DFT results

[a learned potential, quasi-harmonic to first order, on a structure that the potential relaxed and DFT didn't] Cu3GaO6Y2 in C2/m: orientationally averaged coefficient of linear thermal expansion α at 300 K from a machine-learned interatomic potential = 3.3 10⁻⁶/K, average coefficient of linear thermal expansion between 300 and 1000 K from a machine-learned interatomic potential = 4.6 10⁻⁶/K, Grüneisen parameter γ at 300 K (MLIP) = 0.54, MLIP-predicted isochoric thermal pressure coefficient at 300 K = 1.30 MPa/K
[a learned potential, quasi-harmonic to first order, on a structure that the potential relaxed and DFT didn't] CuNi4O5 in P-1: orientationally averaged coefficient of linear thermal expansion α at 300 K from a machine-learned interatomic potential = 9.5 10⁻⁶/K, average coefficient of linear thermal expansion between 300 and 1000 K from a machine-learned interatomic potential = 11.1 10⁻⁶/K, Grüneisen parameter γ at 300 K (MLIP) = 1.56, MLIP-predicted isochoric thermal pressure coefficient at 300 K = 5.74 MPa/K
[a learned potential, quasi-harmonic to first order, on a structure that the potential relaxed and DFT didn't] Al3Os2Re2 in I4/mmm: orientationally averaged coefficient of linear thermal expansion α at 300 K from a machine-learned interatomic potential = 7.0 10⁻⁶/K, average coefficient of linear thermal expansion between 300 and 1000 K from a machine-learned interatomic potential = 7.6 10⁻⁶/K, Grüneisen parameter γ at 300 K (MLIP) = 1.88, MLIP-predicted isochoric thermal pressure coefficient at 300 K = 4.98 MPa/K, αa(300 K) from a machine-learned interatomic potential = 7.2 10⁻⁶/K, b-axis CTE at 300 K (ML potential) = 7.2 10⁻⁶/K
[a learned potential, quasi-harmonic to first order, on a structure that the potential relaxed and DFT didn't] B8Co6Ti7 in P6/m: orientationally averaged coefficient of linear thermal expansion α at 300 K from a machine-learned interatomic potential = 6.6 10⁻⁶/K, average coefficient of linear thermal expansion between 300 and 1000 K from a machine-learned interatomic potential = 8.0 10⁻⁶/K, Grüneisen parameter γ at 300 K (MLIP) = 1.45, MLIP-predicted isochoric thermal pressure coefficient at 300 K = 4.50 MPa/K, αa(300 K) from a machine-learned interatomic potential = 5.6 10⁻⁶/K, b-axis CTE at 300 K (ML potential) = 5.6 10⁻⁶/K
[a learned potential, quasi-harmonic to first order, on a structure that the potential relaxed and DFT didn't] Cd2Cu4Mg in R-3: orientationally averaged coefficient of linear thermal expansion α at 300 K from a machine-learned interatomic potential = 19.9 10⁻⁶/K, Grüneisen parameter γ at 300 K (MLIP) = 2.02, MLIP-predicted isochoric thermal pressure coefficient at 300 K = 5.27 MPa/K, αa(300 K) from a machine-learned interatomic potential = 19.4 10⁻⁶/K, b-axis CTE at 300 K (ML potential) = 19.4 10⁻⁶/K, αc (300 K, MLIP) = 20.9 10⁻⁶/K
[a learned potential, quasi-harmonic to first order, on a structure that the potential relaxed and DFT didn't] SrAl4O7 in C2/c: orientationally averaged coefficient of linear thermal expansion α at 300 K from a machine-learned interatomic potential = 2.9 10⁻⁶/K, average coefficient of linear thermal expansion between 300 and 1000 K from a machine-learned interatomic potential = 4.4 10⁻⁶/K, Grüneisen parameter γ at 300 K (MLIP) = 0.47, MLIP-predicted isochoric thermal pressure coefficient at 300 K = 1.00 MPa/K
[a learned potential, quasi-harmonic to first order, on a structure that the potential relaxed and DFT didn't] BaLa2O5Zn in I4/mcm: orientationally averaged coefficient of linear thermal expansion α at 300 K from a machine-learned interatomic potential = 12.3 10⁻⁶/K, average coefficient of linear thermal expansion between 300 and 1000 K from a machine-learned interatomic potential = 13.2 10⁻⁶/K, Grüneisen parameter γ at 300 K (MLIP) = 1.87, MLIP-predicted isochoric thermal pressure coefficient at 300 K = 4.39 MPa/K, αa(300 K) from a machine-learned interatomic potential = 14.7 10⁻⁶/K, b-axis CTE at 300 K (ML potential) = 14.7 10⁻⁶/K
[a learned potential, quasi-harmonic to first order, on a structure that the potential relaxed and DFT didn't] Fe16Ga7Sc6 in Fm-3m: orientationally averaged coefficient of linear thermal expansion α at 300 K from a machine-learned interatomic potential = 10.7 10⁻⁶/K, average coefficient of linear thermal expansion between 300 and 1000 K from a machine-learned interatomic potential = 11.3 10⁻⁶/K, Grüneisen parameter γ at 300 K (MLIP) = 1.30, MLIP-predicted isochoric thermal pressure coefficient at 300 K = 3.46 MPa/K, αa(300 K) from a machine-learned interatomic potential = 10.7 10⁻⁶/K, b-axis CTE at 300 K (ML potential) = 10.7 10⁻⁶/K
[a learned potential, quasi-harmonic to first order, on a structure that the potential relaxed and DFT didn't] Sc3Al in P63/mmc: orientationally averaged coefficient of linear thermal expansion α at 300 K from a machine-learned interatomic potential = 11.6 10⁻⁶/K, average coefficient of linear thermal expansion between 300 and 1000 K from a machine-learned interatomic potential = 12.2 10⁻⁶/K, Grüneisen parameter γ at 300 K (MLIP) = 1.31, MLIP-predicted isochoric thermal pressure coefficient at 300 K = 2.34 MPa/K, αa(300 K) from a machine-learned interatomic potential = 11.8 10⁻⁶/K, b-axis CTE at 300 K (ML potential) = 11.8 10⁻⁶/K
[a learned potential, quasi-harmonic to first order, on a structure that the potential relaxed and DFT didn't] O6SbSnY in P312: orientationally averaged coefficient of linear thermal expansion α at 300 K from a machine-learned interatomic potential = 4.0 10⁻⁶/K, average coefficient of linear thermal expansion between 300 and 1000 K from a machine-learned interatomic potential = 5.1 10⁻⁶/K, Grüneisen parameter γ at 300 K (MLIP) = 0.76, MLIP-predicted isochoric thermal pressure coefficient at 300 K = 1.80 MPa/K, αa(300 K) from a machine-learned interatomic potential = 3.0 10⁻⁶/K, b-axis CTE at 300 K (ML potential) = 3.0 10⁻⁶/K
[a learned potential, quasi-harmonic to first order, on a structure that the potential relaxed and DFT didn't] Ga4HfMg3Ni8 in Pm-3m: orientationally averaged coefficient of linear thermal expansion α at 300 K from a machine-learned interatomic potential = 14.9 10⁻⁶/K, average coefficient of linear thermal expansion between 300 and 1000 K from a machine-learned interatomic potential = 15.6 10⁻⁶/K, Grüneisen parameter γ at 300 K (MLIP) = 2.00, MLIP-predicted isochoric thermal pressure coefficient at 300 K = 5.93 MPa/K, αa(300 K) from a machine-learned interatomic potential = 14.9 10⁻⁶/K, b-axis CTE at 300 K (ML potential) = 14.9 10⁻⁶/K
[a learned potential, quasi-harmonic to first order, on a structure that the potential relaxed and DFT didn't] AgPd4Pm in F-43m: orientationally averaged coefficient of linear thermal expansion α at 300 K from a machine-learned interatomic potential = 11.7 10⁻⁶/K, average coefficient of linear thermal expansion between 300 and 1000 K from a machine-learned interatomic potential = 12.0 10⁻⁶/K, Grüneisen parameter γ at 300 K (MLIP) = 2.16, MLIP-predicted isochoric thermal pressure coefficient at 300 K = 4.93 MPa/K, αa(300 K) from a machine-learned interatomic potential = 11.7 10⁻⁶/K, b-axis CTE at 300 K (ML potential) = 11.7 10⁻⁶/K